Relaxed structures from a DFT study of an adatom of Cl on free-standing monolayer ZrNCl (β)

They can include metastable forms and reference structures, such as a clean host or a free molecule. Learned potentials proposed many of the starting structures, and made any amorphous part.

A slab (Cl55N54Zr54, net moment 1 μB), relaxed in r2SCAN+rVV10:
163
Lattice="16.2167 9.3627 0 -16.2167 9.3627 0 0 0 22" pbc="T T F"
Cl -3.606 2.081 6.587
Cl 0 2.079 6.587
Cl 3.603 2.079 6.587
Cl -9.014 5.203 6.591
Cl -5.408 5.201 6.588
Cl -1.803 5.201 6.587
Cl 1.801 5.198 6.588
Cl 5.405 5.201 6.587
Cl 9.01 5.201 6.587
Cl -14.415 8.321 6.59
Cl -10.813 8.321 6.588
Cl -7.209 8.321 6.588
Cl -3.605 8.322 6.587
Cl -0.001 8.321 6.587
Cl 3.603 8.321 6.587
Cl 7.207 8.322 6.587
Cl 10.81 8.322 6.588
Cl 14.415 8.321 6.587
Cl -9.009 11.443 6.586
Cl -5.405 11.443 6.587
Cl -1.803 11.443 6.587
Cl 1.802 11.442 6.586
Cl 5.405 11.443 6.588
Cl 9.007 11.444 6.588
Cl -3.602 14.565 6.589
Cl 0 14.564 6.587
Cl 3.604 14.565 6.588
Zr -1.805 1.041 8.388
Zr 1.801 1.039 8.392
Zr -7.209 4.161 8.392
Zr -3.605 4.161 8.391
Zr -0.001 4.16 8.391
Zr 3.603 4.16 8.392
Zr 7.208 4.162 8.39
Zr -12.616 7.283 8.393
Zr -9.012 7.282 8.393
Zr -5.407 7.282 8.391
Zr -1.803 7.281 8.39
Zr 1.801 7.281 8.391
Zr 5.405 7.281 8.391
Zr 9.009 7.282 8.391
Zr 12.613 7.282 8.392
Zr -10.808 10.405 8.388
Zr -7.206 10.403 8.391
Zr -3.604 10.403 8.391
Zr -0.001 10.401 8.39
Zr 3.604 10.401 8.39
Zr 7.206 10.403 8.391
Zr 10.81 10.403 8.391
Zr -5.406 13.524 8.391
Zr -1.802 13.524 8.392
Zr 1.801 13.518 8.387
Zr 5.404 13.525 8.393
Zr 0 16.645 8.392
N -0.003 0.001 8.845
N -5.407 3.121 8.846
N -1.803 3.121 8.844
N 1.801 3.116 8.847
N 5.406 3.122 8.844
N -7.21 6.242 8.847
N -3.605 6.242 8.845
N -0.001 6.241 8.845
N 3.603 6.24 8.845
N 7.207 6.242 8.845
N 10.811 6.242 8.845
N -12.609 9.364 8.845
N -9.008 9.362 8.845
N -5.405 9.362 8.845
N -1.803 9.361 8.845
N 1.801 9.361 8.845
N 5.405 9.361 8.845
N 9.008 9.362 8.845
N 12.611 9.362 8.845
N -7.207 12.483 8.845
N -3.603 12.484 8.845
N -0.002 12.481 8.844
N 3.605 12.481 8.845
N 7.205 12.484 8.846
N -1.799 15.607 8.848
N 1.801 15.598 8.845
N -10.819 6.245 8.851
N -1.807 1.042 10.555
N -7.209 4.161 10.56
N -3.605 4.161 10.558
N 0 4.161 10.557
N 3.602 4.159 10.559
N 7.208 4.162 10.558
N -12.624 7.287 10.568
N -9.012 7.281 10.56
N -5.407 7.282 10.559
N -1.803 7.281 10.558
N 1.801 7.281 10.558
N 5.405 7.281 10.558
N 9.009 7.282 10.558
N 12.613 7.281 10.558
N -14.415 10.395 10.562
N -10.806 10.406 10.555
N -7.207 10.403 10.558
N -3.604 10.403 10.558
N -0.001 10.401 10.558
N 3.604 10.401 10.558
N 7.206 10.403 10.559
N 10.81 10.403 10.558
N -5.406 13.524 10.559
N -1.802 13.525 10.559
N 1.801 13.515 10.555
N 5.404 13.526 10.56
N 0.007 16.647 10.562
Zr -0.009 0.005 11.011
Zr -5.406 3.12 11.014
Zr -1.802 3.122 11.014
Zr 1.8 3.118 11.016
Zr 5.406 3.123 11.014
Zr -10.815 6.243 11.019
Zr -7.209 6.241 11.014
Zr -3.605 6.241 11.013
Zr -0.001 6.241 11.013
Zr 3.603 6.24 11.013
Zr 7.207 6.242 11.013
Zr 10.811 6.241 11.014
Zr -12.603 9.372 11.008
Zr -9.007 9.363 11.014
Zr -5.405 9.362 11.013
Zr -1.803 9.361 11.013
Zr 1.801 9.361 11.013
Zr 5.405 9.361 11.013
Zr 9.008 9.362 11.013
Zr 12.611 9.362 11.014
Zr -7.207 12.484 11.013
Zr -3.604 12.484 11.013
Zr -0.003 12.48 11.013
Zr 3.604 12.48 11.014
Zr 7.206 12.483 11.014
Zr -1.801 15.606 11.017
Zr 1.799 15.589 11.007
Cl -3.604 2.08 12.815
Cl -0.002 2.078 12.809
Cl -9.012 5.202 12.817
Cl -5.406 5.201 12.816
Cl -1.802 5.201 12.815
Cl 1.801 5.2 12.815
Cl 5.405 5.201 12.816
Cl 9.009 5.201 12.816
Cl -14.408 8.317 12.83
Cl -10.812 8.325 12.815
Cl -7.208 8.322 12.816
Cl -3.604 8.322 12.816
Cl -0.001 8.321 12.816
Cl 3.603 8.321 12.816
Cl 7.207 8.322 12.816
Cl 10.811 8.322 12.816
Cl 14.417 8.324 12.811
Cl -12.613 11.44 12.814
Cl -9.009 11.443 12.816
Cl -5.405 11.443 12.816
Cl -1.802 11.442 12.816
Cl 1.801 11.441 12.815
Cl 5.405 11.442 12.816
Cl 9.008 11.443 12.816
Cl -3.603 14.564 12.816
Cl 0.002 14.563 12.814
Cl 3.599 14.561 12.815
Cl -15.169 8.876 15.414

A slab (Cl55N54Zr54, net moment 1 μB), relaxed in r2SCAN+rVV10:
163
Lattice="16.2167 9.3627 0 -16.2167 9.3627 0 0 0 22" pbc="T T F"
Cl -3.604 2.08 6.589
Cl 0 2.079 6.588
Cl 3.605 2.081 6.588
Cl -9.011 5.202 6.589
Cl -5.406 5.201 6.589
Cl -1.802 5.199 6.59
Cl 1.803 5.201 6.588
Cl 5.408 5.202 6.589
Cl 9.014 5.204 6.592
Cl -14.416 8.322 6.589
Cl -10.811 8.322 6.59
Cl -7.208 8.322 6.589
Cl -3.604 8.321 6.588
Cl 0.001 8.322 6.588
Cl 3.605 8.322 6.588
Cl 7.208 8.322 6.59
Cl 10.812 8.322 6.59
Cl 14.414 8.321 6.591
Cl -9.008 11.445 6.59
Cl -5.406 11.444 6.589
Cl -1.802 11.442 6.587
Cl 1.803 11.444 6.588
Cl 5.405 11.444 6.589
Cl 9.008 11.444 6.588
Cl -3.604 14.565 6.589
Cl 0 14.565 6.589
Cl 3.601 14.566 6.591
Zr -1.802 1.04 8.393
Zr 1.805 1.042 8.39
Zr -7.208 4.162 8.393
Zr -3.603 4.16 8.393
Zr 0 4.161 8.392
Zr 3.605 4.162 8.392
Zr 7.209 4.162 8.394
Zr -12.614 7.283 8.394
Zr -9.01 7.283 8.393
Zr -5.406 7.281 8.392
Zr -1.802 7.281 8.392
Zr 1.803 7.281 8.391
Zr 5.407 7.282 8.393
Zr 9.011 7.283 8.395
Zr 12.615 7.284 8.395
Zr -10.81 10.403 8.393
Zr -7.207 10.403 8.393
Zr -3.605 10.401 8.391
Zr 0.001 10.401 8.391
Zr 3.604 10.403 8.392
Zr 7.206 10.403 8.392
Zr 10.808 10.405 8.39
Zr -5.404 13.525 8.394
Zr -1.802 13.518 8.388
Zr 1.801 13.525 8.394
Zr 5.405 13.525 8.393
Zr -0.001 16.646 8.395
N 0.003 0.001 8.847
N -5.406 3.123 8.846
N -1.801 3.116 8.849
N 1.803 3.122 8.846
N 5.407 3.121 8.847
N -10.812 6.243 8.848
N -7.208 6.242 8.847
N -3.604 6.24 8.847
N 0 6.242 8.846
N 3.605 6.242 8.846
N 7.209 6.242 8.848
N -12.612 9.362 8.847
N -9.009 9.363 8.847
N -5.406 9.362 8.846
N -1.802 9.362 8.846
N 1.803 9.362 8.846
N 5.405 9.363 8.847
N 9.008 9.362 8.847
N 12.609 9.365 8.847
N -7.205 12.485 8.848
N -3.605 12.482 8.846
N 0.002 12.482 8.845
N 3.603 12.485 8.847
N 7.207 12.484 8.847
N -1.802 15.598 8.846
N 10.818 6.246 8.852
N 1.797 15.608 8.85
N 1.806 1.043 10.557
N -7.208 4.162 10.56
N -3.602 4.16 10.56
N -0.001 4.162 10.558
N 3.605 4.162 10.56
N 7.208 4.161 10.561
N -12.615 7.281 10.561
N -9.01 7.282 10.561
N -5.405 7.281 10.56
N -1.802 7.282 10.559
N 1.802 7.282 10.559
N 5.407 7.282 10.56
N 9.012 7.282 10.562
N 12.624 7.287 10.569
N -10.811 10.403 10.56
N -7.207 10.403 10.56
N -3.604 10.401 10.559
N 0.001 10.401 10.559
N 3.604 10.403 10.56
N 7.206 10.403 10.56
N 10.805 10.407 10.558
N 14.414 10.396 10.563
N -5.404 13.526 10.561
N -1.801 13.515 10.556
N 1.801 13.526 10.561
N 5.405 13.524 10.561
N -0.009 16.648 10.566
Zr 0.008 0.007 11.013
Zr -5.406 3.123 11.016
Zr -1.8 3.119 11.018
Zr 1.802 3.123 11.015
Zr 5.406 3.121 11.016
Zr -10.812 6.242 11.016
Zr -7.208 6.242 11.015
Zr -3.603 6.241 11.015
Zr 0 6.242 11.014
Zr 3.604 6.242 11.015
Zr 7.208 6.242 11.016
Zr 10.815 6.243 11.021
Zr -12.612 9.363 11.016
Zr -9.009 9.363 11.015
Zr -5.406 9.361 11.015
Zr -1.802 9.362 11.014
Zr 1.803 9.362 11.014
Zr 5.405 9.363 11.015
Zr 9.007 9.363 11.016
Zr 12.604 9.372 11.011
Zr -7.207 12.484 11.016
Zr -3.605 12.48 11.015
Zr 0.002 12.48 11.014
Zr 3.603 12.484 11.016
Zr 7.207 12.484 11.016
Zr -1.799 15.588 11.007
Zr 1.8 15.606 11.019
Cl 0.003 2.081 12.809
Cl 3.603 2.081 12.817
Cl -9.01 5.202 12.818
Cl -5.405 5.201 12.818
Cl -1.801 5.2 12.817
Cl 1.802 5.202 12.817
Cl 5.406 5.202 12.818
Cl 9.011 5.202 12.819
Cl -14.421 8.325 12.816
Cl -10.812 8.322 12.818
Cl -7.207 8.322 12.818
Cl -3.603 8.322 12.817
Cl 0 8.322 12.817
Cl 3.604 8.322 12.817
Cl 7.208 8.322 12.818
Cl 10.813 8.326 12.817
Cl 14.408 8.319 12.832
Cl -9.009 11.443 12.818
Cl -5.405 11.443 12.818
Cl -1.802 11.441 12.816
Cl 1.802 11.442 12.817
Cl 5.405 11.443 12.818
Cl 9.008 11.444 12.818
Cl 12.613 11.44 12.815
Cl -3.6 14.561 12.816
Cl -0.004 14.562 12.816
Cl 3.602 14.565 12.818
Cl 14.881 9.123 15.413

A slab (Cl55N54Zr54, charge +1), relaxed in HSE06:
163
Lattice="16.2183 9.3637 0 -16.2183 9.3637 0 0 0 22" pbc="T T F"
Cl -0.006 2.07 6.643
Cl 3.614 2.086 6.628
Cl -5.406 5.198 6.634
Cl 1.803 5.197 6.636
Cl 5.423 5.208 6.634
Cl -10.816 8.325 6.635
Cl -7.208 8.323 6.633
Cl -3.601 8.305 6.634
Cl -0.002 8.304 6.634
Cl 3.604 8.322 6.633
Cl 7.211 8.325 6.634
Cl 10.824 8.321 6.641
Cl -5.402 11.446 6.635
Cl -1.802 11.433 6.628
Cl 1.798 11.446 6.635
Cl 9 11.45 6.626
Cl 12.622 11.435 6.641
Cl -8.995 11.455 6.634
Cl 5.391 11.455 6.634
Cl -3.598 14.576 6.643
Cl -0.005 14.577 6.644
Cl 7.191 14.573 6.634
Cl 1.79 17.685 6.644
Cl -1.801 5.163 6.652
Cl 9.044 5.22 6.652
Cl 3.569 14.586 6.653
Cl -1.8 17.686 6.659
Zr 1.834 1.058 8.411
Zr -3.605 4.148 8.438
Zr 0.002 4.148 8.439
Zr -7.223 4.173 8.421
Zr 3.619 4.172 8.422
Zr 7.223 4.169 8.43
Zr -12.625 7.29 8.439
Zr -9.017 7.289 8.425
Zr -5.408 7.273 8.424
Zr -1.802 7.266 8.43
Zr 1.805 7.273 8.425
Zr 5.413 7.289 8.425
Zr 9.021 7.29 8.438
Zr 12.624 7.288 8.444
Zr -10.794 10.411 8.421
Zr -7.198 10.406 8.425
Zr -3.606 10.385 8.422
Zr 0.003 10.384 8.421
Zr 3.595 10.406 8.425
Zr 7.19 10.411 8.421
Zr 10.779 10.423 8.406
Zr 14.417 10.392 8.445
Zr -5.394 13.53 8.439
Zr -1.801 13.488 8.411
Zr 1.79 13.53 8.439
Zr 5.392 13.533 8.43
Zr -0.011 16.653 8.448
N 0.026 0.014 8.884
N -5.416 3.134 8.871
N -1.801 3.07 8.912
N 1.813 3.133 8.874
N 5.42 3.129 8.876
N -7.217 6.247 8.874
N -3.605 6.224 8.882
N 0.002 6.224 8.882
N 3.613 6.246 8.875
N -10.827 6.252 8.882
N 7.223 6.252 8.882
N 10.857 6.267 8.912
N -1.802 9.347 8.876
N -12.597 9.366 8.874
N -9.001 9.368 8.875
N -5.405 9.353 8.875
N 1.802 9.353 8.875
N 5.398 9.368 8.874
N 8.993 9.366 8.871
N 12.588 9.379 8.878
N -7.192 12.492 8.882
N -3.609 12.469 8.874
N 0.006 12.468 8.874
N 3.588 12.492 8.882
N 7.194 12.492 8.875
N -1.802 15.576 8.883
N 1.756 15.632 8.914
N 1.845 1.064 10.565
N -3.598 4.142 10.589
N -0.005 4.142 10.59
N -7.221 4.169 10.575
N 3.618 4.168 10.576
N 7.222 4.169 10.582
N -9.017 7.287 10.577
N -5.407 7.273 10.577
N -1.802 7.267 10.582
N 1.803 7.273 10.578
N 5.414 7.288 10.577
N 9.03 7.287 10.589
N -10.798 10.412 10.575
N -7.199 10.407 10.577
N -3.603 10.388 10.576
N 0 10.387 10.576
N 3.596 10.407 10.577
N 7.195 10.411 10.575
N 10.768 10.429 10.56
N -5.392 13.539 10.59
N -1.801 13.475 10.565
N 1.789 13.539 10.59
N 5.393 13.532 10.581
N 3.586 16.651 10.59
N 12.684 7.324 10.656
N 14.415 10.322 10.657
N -0.072 16.688 10.666
Zr 0.067 0.042 10.986
Zr -5.428 3.139 11.025
Zr 1.825 3.139 11.028
Zr 5.421 3.129 11.027
Zr -10.818 6.248 11.03
Zr -7.217 6.248 11.026
Zr -3.606 6.233 11.03
Zr 0.002 6.233 11.031
Zr 3.614 6.247 11.027
Zr 7.215 6.248 11.03
Zr -1.802 9.347 11.027
Zr -12.585 9.374 11.026
Zr -9 9.368 11.027
Zr -5.406 9.352 11.027
Zr 1.803 9.352 11.027
Zr 5.397 9.368 11.026
Zr 8.983 9.373 11.025
Zr 12.544 9.404 10.978
Zr -7.199 12.487 11.031
Zr -3.608 12.456 11.028
Zr 0.005 12.454 11.026
Zr 3.596 12.487 11.031
Zr 7.195 12.492 11.025
Zr -1.805 15.526 10.985
Zr -1.802 3.106 11.055
Zr 10.825 6.249 11.055
Zr 1.791 15.612 11.056
Cl 0.012 2.055 12.83
Cl 3.616 2.086 12.823
Cl -9.019 5.207 12.821
Cl -5.412 5.195 12.823
Cl -1.802 5.181 12.83
Cl 1.808 5.196 12.823
Cl 5.416 5.207 12.822
Cl 9.028 5.212 12.83
Cl -14.425 8.344 12.833
Cl -10.813 8.33 12.823
Cl -7.208 8.322 12.821
Cl -3.604 8.311 12.822
Cl 0 8.311 12.822
Cl 3.605 8.323 12.821
Cl 7.211 8.331 12.823
Cl 10.834 8.347 12.827
Cl -9 11.449 12.822
Cl -5.398 11.441 12.823
Cl -1.801 11.431 12.822
Cl 1.795 11.441 12.823
Cl 5.397 11.449 12.821
Cl 9 11.45 12.821
Cl 12.603 11.414 12.826
Cl -3.575 14.568 12.83
Cl -0.024 14.564 12.833
Cl 3.588 14.574 12.83
Cl -1.378 17.446 14.122
Cl 13.525 8.874 15.374

A slab (Cl55N54Zr54, net moment 1 μB), relaxed in HSE06:
163
Lattice="16.2183 9.3637 0 -16.2183 9.3637 0 0 0 22" pbc="T T F"
Cl -0.006 2.075 6.498
Cl -5.412 5.196 6.497
Cl -1.807 5.193 6.499
Cl 1.797 5.196 6.497
Cl 5.402 5.197 6.497
Cl -10.818 8.318 6.497
Cl -7.214 8.318 6.497
Cl -3.609 8.317 6.497
Cl -0.005 8.317 6.497
Cl 3.599 8.318 6.497
Cl 7.203 8.318 6.497
Cl 10.808 8.318 6.498
Cl -12.619 11.439 6.497
Cl -9.015 11.44 6.497
Cl -5.412 11.439 6.497
Cl -1.807 11.438 6.496
Cl 1.797 11.439 6.497
Cl 5.4 11.44 6.497
Cl 9.004 11.439 6.497
Cl 12.609 11.438 6.498
Cl -7.21 14.562 6.499
Cl -3.609 14.561 6.498
Cl -0.006 14.561 6.498
Cl 3.596 14.562 6.499
Cl 7.201 14.561 6.497
Cl -1.808 17.681 6.501
Cl 1.795 17.681 6.498
Zr -3.609 4.155 8.299
Zr -0.006 4.155 8.299
Zr 3.6 4.157 8.297
Zr -9.016 7.278 8.298
Zr -5.412 7.277 8.297
Zr -1.807 7.277 8.298
Zr 1.797 7.277 8.297
Zr 5.401 7.278 8.297
Zr 9.006 7.278 8.299
Zr -14.419 10.4 8.296
Zr -10.816 10.399 8.297
Zr -7.213 10.399 8.297
Zr -3.61 10.397 8.297
Zr -0.005 10.397 8.297
Zr 3.598 10.399 8.297
Zr 7.202 10.399 8.297
Zr 10.804 10.4 8.296
Zr 14.411 10.398 8.3
Zr -9.015 13.52 8.298
Zr -5.411 13.521 8.299
Zr -1.807 13.516 8.295
Zr 1.796 13.521 8.299
Zr 5.4 13.52 8.298
Zr 9.004 13.521 8.297
Zr -3.608 16.642 8.301
Zr -0.007 16.642 8.301
Zr 3.598 16.642 8.299
N -1.807 3.111 8.747
N 1.797 3.117 8.744
N -7.214 6.237 8.744
N -3.609 6.236 8.744
N -0.005 6.236 8.744
N 3.599 6.237 8.744
N 7.204 6.238 8.745
N -12.618 9.358 8.744
N -9.015 9.359 8.744
N -5.412 9.357 8.744
N -1.807 9.358 8.744
N 1.797 9.358 8.744
N 5.4 9.359 8.744
N 9.004 9.358 8.744
N 12.606 9.36 8.745
N -10.817 12.48 8.744
N -7.212 12.48 8.744
N -3.61 12.478 8.744
N -0.004 12.478 8.744
N 3.598 12.48 8.745
N 7.202 12.48 8.744
N 10.806 12.481 8.744
N -5.407 15.603 8.748
N -1.807 15.596 8.745
N 1.792 15.603 8.748
N 5.4 15.601 8.745
N -0.002 18.724 8.745
N -3.609 4.156 10.448
N -0.006 4.156 10.448
N 3.6 4.157 10.448
N -9.016 7.278 10.448
N -5.412 7.277 10.448
N -1.807 7.277 10.448
N 1.797 7.277 10.448
N 5.401 7.278 10.448
N 9.006 7.277 10.449
N -14.417 10.401 10.446
N -10.816 10.399 10.448
N -7.213 10.399 10.448
N -3.61 10.397 10.448
N -0.005 10.397 10.448
N 3.598 10.399 10.448
N 7.202 10.399 10.448
N 10.802 10.401 10.446
N -9.015 13.52 10.449
N -5.411 13.521 10.449
N -1.807 13.514 10.446
N 1.796 13.521 10.449
N 5.4 13.52 10.449
N 9.004 13.521 10.448
N 3.597 16.641 10.449
N 14.411 10.392 10.453
N -3.602 16.645 10.455
N -0.013 16.645 10.455
Zr 0.003 0.001 10.893
Zr -1.807 3.114 10.898
Zr 1.798 3.118 10.896
Zr -7.214 6.237 10.895
Zr -3.609 6.237 10.895
Zr -0.005 6.237 10.895
Zr 3.599 6.237 10.895
Zr 7.203 6.237 10.896
Zr -12.617 9.358 10.896
Zr -9.015 9.359 10.895
Zr -5.412 9.357 10.895
Zr -1.807 9.357 10.895
Zr 1.797 9.357 10.895
Zr 5.4 9.359 10.895
Zr 9.003 9.358 10.896
Zr 12.6 9.364 10.893
Zr -10.817 12.48 10.895
Zr -7.213 12.48 10.895
Zr -3.611 12.477 10.895
Zr -0.004 12.477 10.895
Zr 3.598 12.48 10.895
Zr 7.202 12.48 10.895
Zr 10.806 12.481 10.896
Zr -5.41 15.602 10.899
Zr -1.807 15.589 10.892
Zr 1.795 15.602 10.899
Zr 5.4 15.601 10.896
Cl -0.003 2.075 12.692
Cl -5.412 5.197 12.695
Cl -1.807 5.196 12.695
Cl 1.797 5.197 12.695
Cl 5.401 5.197 12.695
Cl -10.817 8.318 12.695
Cl -7.213 8.318 12.695
Cl -3.61 8.317 12.695
Cl -0.005 8.317 12.695
Cl 3.599 8.318 12.695
Cl 7.203 8.318 12.695
Cl 10.807 8.32 12.693
Cl 14.411 8.318 12.717
Cl -12.619 11.44 12.694
Cl -9.015 11.439 12.695
Cl -5.411 11.439 12.695
Cl -1.807 11.437 12.694
Cl 1.796 11.438 12.695
Cl 5.4 11.439 12.695
Cl 9.004 11.44 12.694
Cl 12.607 11.439 12.692
Cl -7.212 14.561 12.695
Cl -3.607 14.558 12.693
Cl -0.008 14.558 12.693
Cl 3.598 14.561 12.695
Cl 7.202 14.561 12.695
Cl 1.797 17.684 12.693
Cl 14.435 8.687 15.504

A slab (Cl55N54Zr54, net moment 1 μB), relaxed in HSE06:
163
Lattice="16.2183 9.3637 0 -16.2183 9.3637 0 0 0 22" pbc="T T F"
Cl -3.602 2.085 6.491
Cl 0 2.085 6.491
Cl 3.606 2.086 6.49
Cl -9.01 5.207 6.49
Cl -5.405 5.207 6.49
Cl -1.801 5.204 6.492
Cl 1.803 5.207 6.49
Cl 5.409 5.207 6.49
Cl 9.015 5.209 6.492
Cl -14.416 8.328 6.491
Cl -10.811 8.328 6.49
Cl -7.207 8.328 6.49
Cl -3.603 8.327 6.49
Cl 0.001 8.327 6.49
Cl 3.605 8.328 6.49
Cl 7.21 8.328 6.49
Cl 10.815 8.328 6.491
Cl 14.417 8.328 6.494
Cl -5.405 11.45 6.49
Cl -1.801 11.449 6.49
Cl 1.803 11.45 6.49
Cl 9.011 11.45 6.489
Cl -9.008 11.451 6.49
Cl 5.406 11.45 6.49
Cl -3.603 14.572 6.491
Cl 0.001 14.572 6.491
Cl 3.602 14.572 6.492
Zr -1.801 1.044 8.294
Zr 1.806 1.047 8.289
Zr -7.208 4.168 8.29
Zr -3.603 4.165 8.292
Zr 0.001 4.165 8.292
Zr 3.606 4.168 8.291
Zr 7.21 4.167 8.291
Zr -12.614 7.288 8.292
Zr -9.01 7.288 8.291
Zr -5.405 7.287 8.291
Zr -1.801 7.287 8.291
Zr 1.803 7.287 8.291
Zr 5.408 7.288 8.291
Zr 9.013 7.288 8.292
Zr 12.617 7.289 8.294
Zr -10.81 10.409 8.291
Zr -7.206 10.409 8.291
Zr -3.603 10.408 8.29
Zr 0.001 10.408 8.29
Zr 3.604 10.409 8.29
Zr 7.208 10.409 8.29
Zr 10.81 10.411 8.289
Zr -5.404 13.531 8.292
Zr -1.801 13.527 8.289
Zr 1.802 13.531 8.292
Zr 5.406 13.531 8.291
Zr 0 16.652 8.293
N 0.004 0.007 8.739
N -5.406 3.128 8.737
N -1.801 3.121 8.741
N 1.804 3.127 8.737
N 5.408 3.127 8.737
N -10.812 6.248 8.737
N -7.208 6.248 8.737
N -3.603 6.246 8.738
N 0.001 6.246 8.738
N 3.606 6.248 8.737
N 7.21 6.248 8.738
N 10.818 6.25 8.741
N -12.612 9.368 8.737
N -9.008 9.369 8.737
N -5.405 9.368 8.737
N -1.801 9.368 8.737
N 1.803 9.368 8.737
N 5.406 9.369 8.737
N 9.01 9.369 8.737
N 12.612 9.371 8.738
N -7.206 12.491 8.738
N -3.604 12.489 8.737
N 0.002 12.489 8.737
N 3.604 12.49 8.737
N 7.209 12.49 8.737
N -1.801 15.607 8.739
N 1.799 15.614 8.741
N 1.808 1.048 10.44
N -7.208 4.168 10.441
N -3.602 4.166 10.442
N 0 4.166 10.442
N 3.606 4.167 10.441
N 7.21 4.167 10.442
N -12.614 7.288 10.442
N -9.01 7.288 10.441
N -5.405 7.287 10.441
N -1.801 7.287 10.442
N 1.803 7.287 10.441
N 5.408 7.288 10.441
N 9.013 7.288 10.442
N 12.623 7.292 10.449
N -10.81 10.409 10.441
N -7.206 10.409 10.441
N -3.603 10.408 10.441
N 0.001 10.408 10.441
N 3.605 10.409 10.441
N 7.208 10.409 10.441
N 10.808 10.412 10.44
N 14.417 10.401 10.448
N -5.405 13.532 10.442
N -1.801 13.525 10.44
N 1.803 13.531 10.442
N 5.407 13.531 10.442
N -0.005 16.655 10.447
Zr 0.01 0.01 10.887
Zr -5.407 3.128 10.889
Zr -1.801 3.124 10.892
Zr 1.804 3.128 10.889
Zr 5.408 3.127 10.889
Zr -10.812 6.248 10.889
Zr -7.208 6.248 10.888
Zr -3.603 6.247 10.889
Zr 0.001 6.247 10.889
Zr 3.606 6.248 10.888
Zr 7.21 6.248 10.889
Zr 10.815 6.249 10.892
Zr -12.611 9.369 10.889
Zr -9.008 9.369 10.888
Zr -5.405 9.368 10.888
Zr -1.801 9.368 10.888
Zr 1.803 9.368 10.888
Zr 5.406 9.369 10.888
Zr 9.009 9.369 10.889
Zr 12.606 9.375 10.886
Zr -7.207 12.49 10.889
Zr -3.604 12.488 10.889
Zr 0.002 12.488 10.889
Zr 3.605 12.49 10.889
Zr 7.208 12.49 10.888
Zr -1.8 15.6 10.886
Zr 1.802 15.612 10.892
Cl -3.605 2.085 12.687
Cl 0.003 2.085 12.686
Cl 3.607 2.086 12.688
Cl -9.01 5.207 12.688
Cl -5.406 5.207 12.688
Cl -1.801 5.206 12.688
Cl 1.804 5.207 12.688
Cl 5.408 5.208 12.688
Cl 9.013 5.208 12.689
Cl -14.414 8.33 12.686
Cl -10.811 8.328 12.688
Cl -7.207 8.328 12.688
Cl -3.603 8.328 12.688
Cl 0.001 8.328 12.688
Cl 3.605 8.328 12.688
Cl 7.209 8.329 12.688
Cl 10.813 8.331 12.687
Cl 14.417 8.329 12.71
Cl -9.008 11.45 12.688
Cl -5.405 11.449 12.688
Cl -1.801 11.448 12.688
Cl 1.803 11.449 12.688
Cl 5.406 11.45 12.688
Cl 9.01 11.45 12.688
Cl -3.601 14.569 12.687
Cl -0.001 14.569 12.686
Cl 3.604 14.571 12.688
Cl -1.55 17.666 15.511
